tetragonal VMoRu (100) surface (P4/nmm, No. 129), film 4.5 angstroms in thickness by BEEF-vdW -> degree of spin polarisation around E_F 23.34 %, largest on-site spin moment 1.259 μB
cubic Sr3LaFe4O12 (Im-3m, No. 229), neutral Sr monovacancy, simulation box of 40 atoms by DFT (PBEsol) (remark: doubtful) -> degree of spin polarisation around E_F -30.57 %, total spin moment per cell 25.96 μB
rhombohedral Ru2Ni2Cu3 (11-20) surface (R3m, No. 160), film 6.4 angstroms in thickness by AM05 (remark: doubtful: the smearing may have much effect on the result) -> degree of spin polarisation around E_F -8.63 %, largest on-site spin moment 0.290 μB
Y6CuBi2 (P31m), Sn substituting for Bi, 1 in 6 by DFT (r2SCAN) -> degree of spin polarisation around E_F 13.10 %, largest on-site spin moment 0.547 μB
Fe2CoPtNi2 (P4mm), (110) surface, 5.5 Å film by DFT (PBEsol) (remark: doubtful) -> degree of spin polarisation around E_F -45.48 %
tetragonal NpPd2Ge2 (100) surface (I4/mmm, No. 139), film 8.2 angstroms in thickness by DFT (LDA) -> degree of spin polarisation around E_F 74.30 %
Fe2Ga2S5 (P63/mmc), sheet, 2 layers by rVV10 (remark: not the ground state) -> degree of spin polarisation around E_F -51.36 %, largest on-site spin moment 3.195 μB
rhombohedral gadolinium nickelate (R-3c, No. 167), substitutional Ti on the Gd site, substituted fraction x = 1/8 by DFT (PBEsol) -> degree of spin polarisation around E_F -14.41 %, total spin moment per cell 54.08 μB, largest on-site spin moment 6.859 μB
Ca5Ir3S6O6 (P-62m) by DFT (r2SCAN) -> degree of spin polarisation around E_F -26.54 %, elastic stiffness c11 61.61 GPa, elastic stiffness c12 92.37 GPa, elastic stiffness c13 45.09 GPa, elastic stiffness c33 219.4 GPa, elastic stiffness c44 40.36 GPa
tetragonal Co2AlGe (P4/mmm, No. 123), substitutional In on the Ge site, substituted fraction x = 1/8 by hybrid DFT (HSE06) -> degree of spin polarisation around E_F 0.24 %, total spin moment per cell 13.26 μB, largest on-site spin moment 1.072 μB
orthorhombic Ba4FeCuO4F4 (Cmmm, No. 65) by DFT (PBEsol) (remark: doubtful) -> degree of spin polarisation around E_F -29.48 %
tetragonal Cr8N (P42/mnm, No. 136), neutral N antisite on the Cr site (8-fold site), simulation box of 36 atoms by DFT (PBEsol) -> degree of spin polarisation around E_F -0.13 %, total spin moment per cell 0.552 μB, largest on-site spin moment 0.276 μB
tetragonal Fe5Co3Pd2 (110) surface (P4/mmm, No. 123), film 7.7 angstroms in thickness by DFT (PBEsol) (remark: doubtful) -> degree of spin polarisation around E_F -56.07 %
rhombohedral TiTaV2O6 (R3, No. 146) by rMS-RPBEl -> degree of spin polarisation around E_F -11.45 %, largest on-site spin moment 2.400 μB
trigonal Sr3Fe2GaO9 (P-3m1, No. 164), neutral Sr monovacancy (site 1 of 2), simulation box of 45 atoms by DFT (r2SCAN) (remark: doubtful) -> degree of spin polarisation around E_F -6.63 %, total spin moment per cell 19.89 μB
hexagonal TaNb2VN4 (11-20) surface (P-6m2, No. 187), film 5.8 angstroms in thickness by DFT (r2SCAN) -> degree of spin polarisation around E_F 17.17 %, largest on-site spin moment 1.123 μB